Ca3Zn5O8 (P3m1, trigonal)
functional: SOGGA
calculated direct gap E_g,dir: 1.010 eV

CaMg3SnN4 (Cm, monoclinic)
functional: DD-r2SCANH
calculated direct gap E_g,dir: 2.509 eV

Sr3La4O9 (R32, rhombohedral), on the lattice of Ba3La4O9
functional: DFT-HSE06
calculated direct gap E_g,dir: 4.425 eV

Li2TlAs (Fm-3m, cubic), on the lattice of Li2TlSb
functional: r2SCANh
calculated direct gap E_g,dir: 0.469 eV

orthorhombic beryllium silicon nitride (Pna21, orthorhombic), +0.8% biaxial strain in the (001) plane
functional: BLYP
calculated direct gap E_g,dir: 5.676 eV

BeCa2O3 (Imm2, orthorhombic)
functional: DFT-r2SCAN
calculated direct gap E_g,dir: 3.359 eV

Cs2Pt3Se4 (Fmmm, orthorhombic)
functional: DFT-HSE06
calculated direct gap E_g,dir: 2.469 eV

Ga5AlAs4Sb2 (Pmm2, orthorhombic)
functional: DFT (LDA)
calculated direct gap E_g,dir: 0.187 eV

Na2WO4 (disodium tungstate) (I-42m, tetragonal)
functional: DFT-HSE06
calculated direct gap E_g,dir: 6.487 eV

SrInBi (P3m1, trigonal)
functional: WC
calculated direct gap E_g,dir: 0.651 eV

AlBN2 (Cm), -1.5% biaxial strain in the (001) plane
functional: DSH
calculated direct gap E_g,dir: 5.528 eV

La5NaS8 (I-4, tetragonal)
functional: TASK
calculated direct gap E_g,dir: 2.971 eV

Ca4AsSeSCl (I-4m2, tetragonal), -0.5% uniaxial strain along [100]
functional: DFT-r2SCAN
calculated direct gap E_g,dir: 1.780 eV

ordered BeMgSe0.5Te1.5 (P-4m2, tetragonal), on the lattice of Be2Mg2STe3
functional: DFT-HSE06
calculated direct gap E_g,dir: 2.710 eV

CuAgZnGeS4 (I-4)
functional: GAM
calculated direct gap E_g,dir: 0.781 eV

LiCuAl2Se4 (I-42m)
functional: MS2
calculated direct gap E_g,dir: 1.837 eV